Calculated properties

Q: What does PBEsol ΔSCF on r2SCAN geometries give for a Ti atom (bonded to 5 N at 1.93 to 2.15 Å; 2.2 Å from the defect's centre; 0.3 Å into the electrode from the electrode's outer plane) at an O vacancy (1.9 Å into the amorphous Al2O3 from the electrode's outer plane) in a stack of amorphous Al2O3 capacitor with TiN(001) electrodes and 5.2 excess O atoms per nm² (remark: atoms' shifts narrowly missed their lab check; one small model of the interface; the stack has a lower, rebuilt form)?
A: The Ti 2p BE shift vs. the same atom without the defect is -0.51 eV, the initial-state term of ΔE_B(Ti 2p) relative to the same atom in the defect-free model is -0.41 eV and the final-state contribution to the Ti 2p core-level shift relative to the same atom without the defect is -0.10 eV.

Q: What does HSE06 ΔSCF on r2SCAN geometries give for Al on the Ti site (AlTi) in rutile titanium dioxide in #136 (charge -1, atom: Ti with 6 O at 1.92 to 2.06 Å, 3.5 Å from the defect) (remark: such values missed their lab check, which had only other elements)?
A: The ΔBE(Ti 2p) vs. defect-free bulk is -0.05 eV.

Q: What does PBEsol ΔSCF on r2SCAN geometries give for a Ti atom (bonded to 4 N at 1.98 to 2.11 Å and 1 O at 2.22 Å; 3.4 Å from the defect's centre; in the electrode's outer plane against the amorphous HfO2) at Al on N's site (2.3 Å into the amorphous HfO2 from the electrode's outer plane) in a stack of TiN(001)/a-HfO2/a-SiO2/TiN(001) with 1.7 nm⁻² of excess O (remark: atoms' shifts narrowly missed their lab check; one small model of the interface; includes a wider rearrangement of the stack; atoms move off their sites)?
A: The Ti 2p BE shift vs. the same atom without the defect is -0.58 eV, the initial-state term of ΔE_B(Ti 2p) relative to the same atom in the defect-free model is -0.64 eV and the final-state contribution to the Ti 2p core-level shift relative to the same atom without the defect is 0.06 eV.

Q: What does LAK ΔSCF on r2SCAN geometries give for a Ti atom (bonded to 6 N at 1.90 to 2.33 Å; bonded to the added N; in the electrode's outer plane) at N on O's site (2.1 Å into the monoclinic HfO2(010) from the electrode's outer plane) in a stack of TiN(001)/monoclinic HfO2(010)/TiN(001) capacitor (remark: atoms' shifts narrowly missed their lab check; one small model of the interface; the stack has a lower, rebuilt form; includes a wider rearrangement of the stack; atoms move off their sites)?
A: The Ti 2p BE shift vs. the same atom without the defect is 0.47 eV.